Calculated properties

| formula | symmetry | system | theory | remark | result |
|---|---|---|---|---|---|
| NbSi2 | No. 180 | P bound to the Si vacancy, P next to 5 Nb and 7 Si, including the vacancy's formation, P taken from PH3 with release of H2, removed Si referred to the pure element | r2SCAN+rVV10 on rescaled r2SCAN geometries | not checked against measurements | solution energy E_sol excluding zero-point energy -0.29 eV; ZPE-corrected solution energy (ZPE from r2SCAN) -0.48 eV |
| single magnesium solute atom on a substitutional site 2.5 Å below the (111) surface of molybdenum | - | - | rev-vdW-DF2 | - | Δz of Mg from the topmost clean-surface atoms (positive outward) -2.50 Å; Δr(Mg) relative to the lattice site 0.05 Å; shortest Mg–Mo distance 2.66 Å; Mg Bader charge 1.47 e; maximal displacement magnitude among host atoms 0.16 Å |
| gaseous MnCp(CO)2(N2)⁻ | - | doublet, in loosely held pieces, anion of: dicarbonyl(cyclopentadienyl)(dinitrogen)manganese | ωB97X-D3(BJ) | - | E_ZPE 2.901 eV |
| second transition state in the aqueous cleavage of the Si-P bond of SiH2(OH)-PH2 (a cluster model of phosphorus-doped silicon) by HF with H3O⁺ | - | 3 further explicit waters, etchant at 1 mol/L, its parts already together, associative path; at this point: H transfer | ωB97M-V/SMD//B3LYP-D4 | - | Si(central)–P(leaving) Wiberg index 0.85; IAO atomic charge at the Si centre 1.10 e; partial charge on the leaving phosphorus from intrinsic atomic orbital analysis 0.10 e |
| Si | - | substitutional Se next to substitutional N (Se_{Si}–N_{Si}), net spin 0 μB at charge +1 and 1 μB at charge 0 | HISS | depends on the cell's size; such values missed their lab check | structural relaxation energy of the q = +1 state from the atomic positions of the q = 0 state 0.02 eV; Huang–Rhys factor on the q = +1 potential energy surface, starting from the q = 0 structure 0.75; effective harmonic phonon energy of the q = +1 potential energy curve in the +1/0 configuration coordinate diagram 27 meV; structural relaxation energy of the q = 0 state from the atomic positions of the q = +1 state 0.02 eV; Huang–Rhys factor on the q = 0 potential energy surface, starting from the q = +1 structure 0.70; effective harmonic phonon energy of the q = 0 potential energy curve in the +1/0 configuration coordinate diagram 25 meV |
| unpassivated germanium (100) in the p(2×2) tilted-dimer structure | - | surface Ge atom (bonded to 3 Ge, and to C of the adsorbate; 0.3 Å below the adsorbate-free surface's top heavy atom; Ge-Ge 2.50 to 2.63 Å, Ge-adsorbate C 1.98 Å) beside the adsorbed product of the step ZnEt* → Zn* + Et* (earlier: ZnEt2 dissociates at its bond to Et), coverage 0.78 per nm² | HSE06 ΔSCF on r2SCAN+rVV10 geometries | its lab check passed, but had no case like this; a 3p hole stands in for the 3d one; the product may have lower forms | Ge 3d5/2 binding energy (referenced to the vacuum level of the adsorbate-free surface, calibrated to one measured line) 33.95 eV; Ge 3d5/2 relative binding energy (substrate line set to zero) 0.13 eV |
| aqueous-phase oxidation of the Si-Si bond of SiH(OSiH3)(SiH3)-SiH3 (Si native-oxide cluster model) by H2O2 + HCl | - | 3 further explicit waters, etchant at 1 mol/L, its parts already together, one-step oxidation | ωB97M-V/SMD//B3LYP-D4 | this method missed its lab check | ΔGRC relative to isolated reactants (T = 25 °C) 31.2 kJ/mol; ΔGTS relative to separated reactants, 2 Si-O bond formations, Si-Si scission, O-O scission and transfer of 2 H, 25 °C 113.2 kJ/mol; relative free energy of the product complex (PC) at 25 °C, with the sum of the isolated reactants set to zero -501.3 kJ/mol |
| the reaction CH2CHCH* → CHCHCH* + H* on Si/Ti-terminated C54-TiSi2(131) (axes a < b < c) | - | - | rev-vdW-DF2 | not checked against measurements | ΔrE for separately adsorbed species 0.11 eV |
| Mo3Si | No. 223 | Ir diffusing by the vacancy mechanism, on Mo's site, paired with a vacancy of Mo, rich limits set by the pure elements or spontaneous vacancies, ignoring other compounds | RPBE on r2SCAN geometries | the same calculation in r2SCAN missed its lab check; an upper bound; diffusion in real samples may be far faster | activation energy of diffusion with equilibrium vacancies, Mo-rich 3.98 eV; activation energy of diffusion with equilibrium vacancies, Si-rich 3.57 eV |
| gas-phase abstraction TS connecting the reactants Nb(CH3)3Cl2 + OH to the products Nb(CH2)(CH3)2Cl2 + H2O | - | doublet path | ωB97X-D3(BJ) | - | C-H distance (breaking bond) 1.20 Å; Mayer bond index of the breaking C···H bond 0.68; forming O–H bond length 1.37 Å; Mayer bond order of the incipient O···H bond 0.32 |
| zinc-blende SiC | - | substitutional Mg on the Si site (Mg_{Si}), 3C polytype, charge -1, spin 1/2, about C3v symmetry, nucleus: Si with 4 C at 1.82 to 1.90 Å, 3.78 Å from the atom with the most spin, mean of 6 alike | PBEsol on HSE06 geometries | the isotropic part lacks core polarization | ²⁹Si Fermi contact term 2.51 MHz; b(²⁹Si) (A∥ = a + 2b) -0.16 MHz |
| hydroxylated α-cristobalite SiO2(101) (single silanols, 4.9 OH/nm²) | - | band of the O-H stretch of OH bonded to Zr (the 2nd highest in wavenumber of 3 such; one mode per cell) at the reacting site before the step Zr-O-H* + Hf(NMe2)4 → Zr-O-Hf(NMe2)3* + HNMe2 (earlier: ZrCl4 binds at O-H and loses Cl as HCl, then H2O replaces the grafted group's Cl with OH, releasing HCl (three times)), 1.6 nm² cell | DFT (PBEsol) | - | average length of the bonds undergoing the stretching vibration 0.970 Å |
| reaction (CH3)2NNH2* → N(CH3)2* + NH2* on Ru(0001) precovered with 1.3 cod per nm² | - | 1.59 nm² cell, cod: 1,5-cyclooctadiene | RPBE//rev-vdW-DF2 | the clean surface's cell may differ in width | ΔETS relative to the clean surface (gas-phase reference for both) 0.38 eV |
| O substituting for C, plus added H, near the SiO2/4H-SiC(11-20) interface | - | 2.5 Å into the 4H-SiC from interface 1 | TASK | one site in one model; shallow levels aren't counted | stable charge state q at EF = EV (4H-SiC) 1 e; defect charge state with the Fermi level at the conduction band edge of 4H-SiC -1 e |
| amorphous Ga-Zn oxide (Ga:Zn = 1:2) | - | Zn atom (bonded to 5 O; 3.80 Å from the defect) at interstitial H (charge -1; as a hydroxyl; nearest metals Zn at 2.4 Å, Zn at 2.4 Å, Zn at 2.4 Å, Zn at 2.7 Å and Ga at 2.9 Å) | HSE06 on r2SCAN geometries | such values missed their lab check; a learned potential made the glass; it may ionize in a larger cell; metals trap two of the electrons, and in HSE06 such forms are almost never as stable as charge +1; includes a lasting rearrangement of the glass | QCC C_Q for Zn-67 13.7 MHz |
| reaction Ni(iPr-dad)2* → Ni(iPr-dad)* + iPr-dad* on Al/Ni-terminated NiAl(110) precovered with 12.2 Al per nm² | - | 1.64 nm² cell, iPr-dad: 1,4-diisopropyl-1,4-diazabutadiene | optB88-vdW//rev-vdW-DF2 | the same calculation in rev-vdW-DF2 missed its lab check on clean surfaces' barriers; the barrier may be too high, as the path starts above the reactants' lowest state; no saddle was found on the path | ΔE_max of the proposed path vs. adsorbed reactant 1.62 eV; maximum energy along the proposed reaction path, relative to the gas-phase reactant 0.24 eV |